Calculations on a surface W atom (bonded to 10 W, and to O of the adsorbate; 0.1 Å above the adsorbate-free surface's top heavy atom; one of 2 alike) beside intact adsorbed Mo(CO)6 on clean W(110) surface (adsorbed at an areal density of 0.88/nm²) with r2SCAN ΔSCF on r2SCAN+rVV10 geometries (remark: its lab check passed, but had no case like this; at best metastable, as a reacted form is lower) yield a core-level W 4f7/2 binding energy (from the Fermi level, calibrated to one measured line) of 31.36 eV, a core-level W 4f7/2 binding-energy shift (relative to the substrate's own line) of -0.03 eV, an initial-state part of the W 4f7/2 shift (relative to the substrate's own line) of 0.14 eV and a final-state (screening) part of the W 4f7/2 shift (relative to the substrate's own line) of -0.17 eV.